First-principles data

According to PBE0-D3(BJ)/SMD//B3LYP-D4 with no outer waters, the reaction [MoO₂(OH)₂(H₂O)] + C₂H₄O₂ ⇌ [MoO₂(C₂H₃O₂)(OH)(H₂O)₂] in aqueous solution (ligand, in any protonation state: acetate) (remark: not checked against measurements, and ωB97M-V/SMD's mean absolute error on binding constants is 8.1 log units) has a log10(K_eq) at T = 25 °C of -2.2. At the PBEsol level, monoclinic ZrO₂, space group P21/c, with Ga on 12.5% and Nb on 12.5% of cation sites (stress-free, one quasi-random Zr24Ga4Nb4O64 cell) (remark: not checked against measurements) shows a mean optical dielectric constant of 5.46. According to PBE0-D3(BJ) on r2SCAN+rVV10 geometries, the reaction Si-C + H2O → Si-OH + H-C of one molecule with one Si-C bond in amorphous SiC:H with a hydrogen content of 42 at.% (simulation cell Si₄₀C₄₄H₆₀) (lowest found in a search over such bonds) (remark: barely checked against measurements; the glass is a bond-switching model; probably about 0.2 eV too low, to judge by coupled cluster on molecules) has a transition-state energy relative to the gas-phase molecule and pristine glass of 1.00 eV. At the DD-r2SCAN level, a carbon interstitial in monoclinic HfO₂ in P2₁/c (net spin 1 μB at charge -1 and 0 μB at charge -2, in a metastable form at charge -1) (remark: one charge is never the lowest (negative U); such values missed their lab check) shows an E_em for electron capture at q = -1 (vertical, if radiative) of 1.47 eV and a vertical defect-to-conduction-band transition energy, initial charge -2 of 3.85 eV. At the B3LYP-D4/C-PCM level, the wet-etch step in which H₃PO₄ in water breaks the Ti-O bond of the TiO₂ cluster model Ti(OH)₂F-OTi(OH)₃ (3 further explicit waters, etchant at 1 mol/L, a path on which the metal first binds the new group) (remark: this method missed its lab check; rough, as its top isn't a saddle; the metal has fewer neighbors than in many solids, so may react far more easily than its film; the metal may hold too few waters; ωB97M-V's barriers on metals are below measured ones; forms with a further bridge, which can be much lower, were left out) shows a ΔG(lower → upper point) at T = 25 °C using the barrier-determining pair from ωB97M-V of 35.6 kJ/mol. At the r2SCAN level, a Zn atom (with a share of the trapped electrons; neighbours O at 1.97, 1.97 and 2.03 Å; nearest metal In at 2.56 Å; 4.59 Å from the defect) at interstitial H (charge -1; as a hydroxyl; nearest metals Zn at 2.7 Å, In at 2.8 Å, In at 2.8 Å, In at 2.8 Å and Zn at 2.9 Å) in a-InGaZnO (In:Ga:Zn = 5:1:3) (remark: not checked against measurements; a learned potential made the glass; it may ionize in a larger cell; metals trap two of the electrons, and in HSE06 such forms are almost never as stable as charge +1; includes a lasting rearrangement of the glass; without the cell's charged background, about 0.2 eV higher per unit of positive charge; with the core hole its sign may differ) shows an initial-state Zn 1s core-level binding energy shift relative to the Zn average in the defect-free film of 0.57 eV and an initial-state Zn 1s core-level shift (CLS) from the same atom's binding energy in the pristine structure of 0.74 eV. According to RPBE, pseudomorphic Al/Pt(111) (remark: the same calculation in r2SCAN+rVV10 missed its lab check on wetting) has a wetting energy per atom for monolayer 1 (relative to unstrained bulk metal, negative if wetting is favorable) of -0.99 eV, a ΔE per atom for adding monolayer 2 from unstrained bulk metal of -0.18 eV, a ΔE per atom for adding monolayer 3 from unstrained bulk metal of 0.04 eV, a difference in surface energy between the 1 ML-covered and clean substrate, film atoms referenced to the bulk metal of -2.29 J/m², a monolayer binding energy per adatom, relative to atoms in vacuum, for the first ML (> 0 if bound) of 4.15 eV and an energy per atom to bury the first monolayer beneath the top substrate layer of -1.20 eV. At the HSE06 level, Al on Hf's site in a stack of monoclinic HfO2(010) between Mo(110) electrodes with 5.6 more O per nm² (8.0 Å from the electrode's outer plane at interface 1, in the monoclinic HfO2, at a site bonded to 7 O, 9.4×10¹³ per cm²) (remark: one site in one model) shows a q at E_F of the electrode of -1 e, a ΔN_Bader of the electrode due to the defect (positive for electrons gained) of -0.39, a closest-neighbor bond length of the Al atom, to O of 1.85 Å and a net Bader charge of the Al atom of 2.59 e. At the scalar-relativistic ωB97M-V level, an isolated pair of neutral S and Mn atoms (lowest electronic state found, relative to the separate atoms) (remark: not checked against measurements) shows a V(r = 1.1 Å) of 39.30 eV, a V(r = 1.2 Å) of 24.70 eV, a V(r = 1.3 Å) of 15.09 eV, a V(r = 1.4 Å) of 8.598 eV, a V(r = 1.5 Å) of 4.218 eV and a V(r = 1.6 Å) of 1.236 eV. At the r2SCAN level, P migration by the vacancy mechanism in fluorite-type CoSi2 in Fm-3m (path: the lowest for long-range travel, on Si's site, paired with a vacancy of Si) (remark: not checked against measurements) shows a lowest eigenvalue of the saddle-point elastic dipole tensor relative to the orientation-averaged ground state (positive for lattice expansion) of -4.1 eV, an intermediate principal value of the saddle-point elastic dipole tensor relative to the orientation-averaged ground state (positive = expansive) of -0.7 eV and a ΔP_max, largest principal elastic dipole of the transition state after subtracting the orientation-averaged ground-state dipole (positive for dilatation of the crystal) of 17.1 eV. At the CCSD(T)//ωB97X-D3(BJ) level, the gas-phase electron-impact dissociative ionization NHBr + e⁻ → Br⁺ + NH + 2e⁻ (remark: not checked against measurements) shows a 0 K thermochemical limit for the reaction of 13.77 eV. According to HSE06-D3(BJ)//r2SCAN+rVV10, the reaction In* + F* + HCOOH(g) → In(HCOO)* + HF(g) at a top In atom (originally bonded to 6 F) on InF₃ surface with (011̄2) orientation (1.17 nm² cell) (remark: not checked against measurements) has a ligand uptake energy (negative = exothermic) of -0.67 eV. According to B2GP-PLYP-D3(BJ)//ωB97X-D3(BJ), the formation of the CFBrI⁺/I⁻ ion pair in electron collisions with free CFBrI₂ molecules (remark: not checked against measurements) has a 0 K thermochemical limit for the reaction of 6.69 eV. According to r2SCAN, an O atom (bonded to 3 In and 1 Zn at 2.06 to 2.22 Å) in a-InGaZnO (In:Ga:Zn = 2:1:1) (defect-free, quenched sample 7) (remark: such values missed their lab check; a learned potential made the glass) has a ¹⁷O C_Q of 2.95 MHz and an EFG tensor asymmetry of 0.68. At the binary-encounter-Bethe (BEB) theory on Hartree-Fock orbitals with an ωB97M-V threshold level, gaseous SiFClI2 (name: chlorofluorodiiodosilane) (remark: not checked against measurements) shows a total electron-impact ionization cross section at 70 eV of 15.6 Å², a total electron-impact ionization cross section at 100 eV of 14.7 Å², a total electron-impact ionization cross section at 200 eV of 11.2 Å², a total electron-impact ionization cross section at 500 eV of 6.38 Å² and a total electron-impact ionization cross section at 1000 eV of 3.82 Å². At the optB88-vdW//rev-vdW-DF2 level, CH₃O surface species on an Al₃Ta(110) slab with aluminum termination (remark: the same calculation in rev-vdW-DF2 missed its lab check) shows a formation energy relative to CH₄(g), H₂O(g) and H₂(g) of -0.57 eV. At the ωB97M-V//ωB97X-D3(BJ) level, gaseous PdO(OH)⁺ (triplet, cation of: hydroxooxopalladium) (remark: spin-contaminated) shows a ΔE_elec (quintet − triplet) of 0.17 eV. At the HSE06 on r2SCAN+rVV10 geometries level, P21/c ZrO₂ with 6.25% of the cations replaced by Gd, charge-balanced by O vacancies at 1.56% site concentration (clamped to the polar phase's (001) plane at +2% biaxial strain, in its own lowest orientation, one quasi-random Zr30Gd2O63 cell) (remark: not checked against measurements; 4f levels left out) shows a calculated VBM–CBM gap (counting any defect levels) of 5.17 eV. According to HSE06 (relaxed in HSE06), N on O's site in amorphous In-Zn oxide (In:Zn = 1:1) (at an O site originally bonded to Zn at 1.92 Å, Zn at 1.96 Å, Zn at 2.04 Å, In at 2.21 Å, Fermi level at the conduction band minimum, against ½N2 and ½O2) (remark: a learned potential made the glass; not checked against measurements, and a related check on crystals missed; one site in one model; includes a lasting rearrangement of the glass) has an energy of formation for charge state +1 of 4.53 eV. At the LAK with a full core hole on r2SCAN geometries level, an O atom (of a hydroxyl; neighbours Zn at 1.98 Å (which has 4 O), Zn at 2.05 Å (4 O), Zn at 2.06 Å (4 O); H at 0.989 Å; 0.99 Å from the defect) at interstitial H (charge +1; as a hydroxyl; nearest metals Zn at 2.3 Å, Zn at 2.4 Å, Zn at 2.8 Å, In at 2.9 Å and Zn at 2.9 Å) in a-InGaZnO (In:Ga:Zn = 4:2:3) (1 eV broadening, energy scale calibrated to ZnO's measured peak) (remark: such values missed their lab check; a learned potential made the glass) shows an O K-edge absorption onset at a cross section of 0.25 Mb of 533.95 eV, an O K-edge XAS intensity-weighted average energy (IWAE, 528–548 eV) of 539.61 eV, an O K-edge XAS peak position (1st of 3 peaks) of 536.3 eV, an O K-edge photoabsorption peak location (no. 2 of 3) of 538.8 eV and an energy position of peak 3 of 3 in the O K-edge absorption spectrum of 544.0 eV. According to r2SCAN, a free-standing 1.07 nm thick (111) film of NiAl in Pm-3m (13 atomic layers, both faces Al-terminated, with 7.1 N atoms/nm² adsorbed in an ordered layer on the top face, 300 K, current along [10-1], by projection on atomic spheres) has a ballistic conductance fraction on the N adatoms of 4.7 %, a G_layer/G_total (ballistic, layer 1 from the top, Al) of 2.0 %, a G_layer/G_total (ballistic, layer 2 from the top, Ni) of 15.2 %, a G_layer/G_total (ballistic, layer 3 from the top, Al) of 1.1 %, a G_layer/G_total (ballistic, layer 4 from the top, Ni) of 12.5 % and a G_layer/G_total (ballistic, layer 5 from the top, Al) of 1.5 %. At the rev-vdW-DF2 on r2SCAN+rVV10 geometries level, the reaction Si-Si + HF → Si-F + H-Si of one molecule with one Si-Si bond in hydrogenated amorphous silicon, with 10% H (modelled as H12Si108) (at one 2.43 Å bond picked for a low product, with the attacked Si bonded to 4 Si, and the leaving Si to 4 Si at angles of 62°, 91° and 119° to the bond) (remark: barely checked against measurements; a learned potential made the glass; other bonds change too; probably about 0.2 eV too low, to judge by coupled cluster on molecules; the highest of 2 saddles) shows an activation energy relative to the molecule's lowest-energy state next to the bond of 0.19 eV. At the r2SCAN+rVV10 level, the removal of one surface atom as Ru(g) on clean RuAl(110) surface after uptake of 1.0 H atoms/nm² (1.00 nm² cell) (remark: not checked against measurements; an upper bound; r2SCAN+rVV10's magnetism here may be an artefact) shows a minimum removal energy over the sites sampled, any ligands coming from the surface of 7.26 eV. According to r2SCAN+rVV10, Pt single atom on pristine 1T-phase TiS₂ monolayer, free-standing (at the transition state for passing through) has an atom-to-midplane distance of the sheet of 0.01 Å, an electrons lost by Pt according to Bader charge analysis of -0.30 e, a m_Hirshfeld(Pt) of 0.00 μ_B, a net spin magnetization of 0 μ_B, a shortest Pt–S distance d_min of 2.26 Å and a shortest Pt–Ti distance d_min of 2.38 Å. According to r2SCAN+rVV10, the reaction O-H* + SiMe3(NMe2) → O-SiMe3* + HNMe2 (first ligand exchange) on OH-terminated amorphous InGaZnO₄ (6.9 OH/nm²) (1.16 nm² cell) (remark: one patch of a glass that a learned potential made) has a ZPE correction to the activation barrier, relative to the adsorbed state of 0.03 eV, a zero-point energy correction to the transition-state energy relative to the separated reactants of 0.03 eV, a ZPE shift of the initial-state adsorption energy (before reaction) of 0.00 eV and a zero-point energy correction to the reaction energy from the separated reactants to the separated products of 0.05 eV. At the PBE0-D3(BJ)//ωB97X-D3(BJ) level, the gas-phase ion-pair formation e⁻ + SiH2(AsH3) → SiH2⁻ + AsH3⁺ + e⁻ (remark: not checked against measurements) shows a 0 K thermochemical limit for the reaction of 9.43 eV. At the HSE06 (partly with r2SCAN force constants) + T-matrix and Boltzmann transport level, silicon at the aluminum position in zinc-blende AlP (charge +1, no free-carrier scattering, 1e20 defects/cm³) (remark: the same calculation in r2SCAN missed its lab check on dopants that give free carriers; the defect's scattering is probably a little low) shows a κ_L at 200 K of 147 W/m-K, a κ_L at 400 K of 63.6 W/m-K and a κ_L at 600 K of 40.3 W/m-K. According to HSE06, substitutional carbon in trigonal Te in P3₁21 has a closest carbon–tellurium distance, charge state 0 of 2.01 Å, a carbon displacement from the lattice site in the 0 charge state of 1.28 Å, a closest carbon–tellurium distance, charge state -1 of 2.03 Å, a carbon displacement from the lattice site in the -1 charge state of 1.25 Å, a closest carbon–tellurium distance, charge state -2 of 2.02 Å and a carbon displacement from the lattice site in the -2 charge state of 1.14 Å. According to r2SCAN-D4//ωB97X-D3(BJ), the gas-phase dissociative ionization e⁻ + Co(CO)(NO)(N2) → Co(CO)(N2)⁺ + NO + 2 e⁻ (remark: not checked against measurements) has a 0 K thermochemical limit for the reaction of 9.48 eV. At the RPBE//rev-vdW-DF2 level, the reaction Ti(CH3CH(CH3)OH)(CH3CH(CH3)O)3(NH)* → Ti(CH3CH(CH3)O)3(NH)* + CH3CH(CH3)OH* on N/Ti-terminated TiN(100) (remark: this method puts whole depositions too far uphill) shows an energy of reaction with all species adsorbed separately of -0.26 eV. At the LAK on r2SCAN geometries level, a Zn atom (bonded to 4 O; 2.20 Å from the defect) at an O vacancy holding one H (charge +1; as H on metal; the missing O was bonded to 1 In and 4 Zn; nearest metals Zn at 1.8 Å, Zn at 2.2 Å, In at 2.2 Å, Zn at 2.6 Å and Zn at 2.7 Å) in a-InZnO (In:Zn = 1:5) (remark: such values missed their lab check; a learned potential made the glass) shows an electric quadrupole interaction constant C_Q(⁶⁷Zn) of 19.2 MHz. According to r2SCAN with HSE06 band edges, erbium at the zinc position in wurtzite ZnO (with chemical potentials relative to the elements of 0 eV for Er and 0 eV for Zn) (remark: the guest's 4f shell is frozen; not checked against measurements) has a formation energy in the +1 charge state with the Fermi level at the valence band maximum of -6.18 eV and a formation energy with the Fermi level at midgap of -4.91 eV.